{"compound": "acid–base equilibrium [Mn(C3H4N2)(H2O)5]²⁺ ⇌ H⁺ + [Mn(C3H4N2)(OH)(H2O)4]⁺ in aqueous medium", "system": "ligand, in any protonation state: imidazole", "method": "LC-ωPBE-D3(BJ)/SMD//B3LYP-D4 with no outer waters and a literature proton hydration energy", "remark": "the same calculation in ωB97M-V/SMD missed its lab check; the method's mean absolute error on like measurements is 4.1 log units", "pKa (25 °C)": 13.1}
{"compound": "otherwise H-covered Si(001)-2×1 with rebonded SB steps", "system": "reaction AsH3(g) → AsH2* + H* (dissociative adsorption) at the two atoms of the upper terrace's last dimer (bare Si and bare Si), 4.73 nm² cell", "method": "HSE06-D3(BJ)//r2SCAN+rVV10 with a CCSD(T) cluster correction", "remark": "r2SCAN+rVV10 missed its lab check on barriers", "energy barrier measured from the adsorbed state [eV]": 0.59, "TS energy vs. separated reactants [eV]": 0.03, "reverse reaction barrier [eV]": 2.46}